Q: What does DFT (r2SCAN) give for Li impurity at the Σ9 (114)[1-10] symmetric tilt grain boundary in body-centered cubic Mo (one solute atom per 0.84 nm²) (remark: not checked against measurements)?
A: The free-surface segregation energy from a substitutional site in bulk Mo (negative if bound) (solute left where the cleavage finds it) is -1.87 eV.

Task: estimate the DFT (r2SCAN) result for interfacial Hf in the Mo(110)/N-TiN(111) coincidence interface (N-terminated TiN) (one solute atom per 0.98 nm², matched at 14:13 surface cells, rotated by 0.8°, TiN strained by 0.2% and -2.7%) (remark: not checked against measurements; an idealized interface, with no sites tried inside the TiN; the fracture surfaces are metastable).
Answer: free-surface segregation energy from a substitutional site in bulk Mo (negative if bound) (solute on the TiN fracture surface) -3.82 eV